DFT results

compound  case  theory  remark  result
glassy SiO₂  reaction Si-O + CH3OH → Si-OCH3 + H-O of one molecule with one Si-O bond, 3 typical bonds, averaged  rev-vdW-DF2 on r²SCAN+rVV10 geometries  barely checked against measurements; a learned potential made the glass; probably about 0.2 eV too low, to judge by coupled cluster on molecules  TS energy (relative to the isolated molecule and bare glass) 1.25 eV; E_act with respect to the molecule's most favorable state next to the bond 1.35 eV
Ru (0001), bare  reaction Ru(tmm)(CO)3 → Ru(tmm)(CO)2* + CO* (Ru(tmm)(CO)3 = tricarbonyl(trimethylenemethane)ruthenium) at a full inhibitor layer of acetylacetone (enol) (bound by Hacac → C5H7O2* + ½ H2; 2.5 per nm²), supercell area of 1.57 nm²  r²SCAN+rVV10  not checked against measurements; the inhibitors move aside, over an unknown barrier; the top may be a constrained point on the way into the layer  TS energy relative to separated reactants 0.29 eV; increase in TS energy caused by the inhibitor, relative to the uninhibited surface, each at its best site 4.23 eV
W (110), bare  reaction Mo(CO)6 → Mo(CO)5* + CO*, supercell area of 1.13 nm²  r²SCAN+rVV10  this method missed its lab check on barriers; from a constrained structure, not a true saddle  TS energy relative to separated reactants -5.60 eV
amorphous Al₂O₃ surface with an OH density of 7.2 nm⁻²  reaction [C2H5O]* + HfCl4 → Cl* + [C2H5O]HfCl3 at a full inhibitor layer of ethanol (bound by EtOH + OH* → C2H5O* + H2O; 5.4 per nm²), less one molecule per cell,, supercell area of 1.11 nm²  optB88-vdW//r²SCAN+rVV10  not checked against measurements; from a constrained structure, not a true saddle; one patch of a glass that a learned potential made; the products lie above the transition state; the slab has a lower form  TS energy relative to separated reactants -0.49 eV